Calculations on Ag3SbSe4 (space group Pmn21) with HSE06 yield a calculated band gap of 0.88 eV.

With r²SCAN+rVV10, we obtain for monoclinic yttrium sesquibromide (Y2Br3) (space group C2/m, #12) a calculated band gap of 0.82 eV.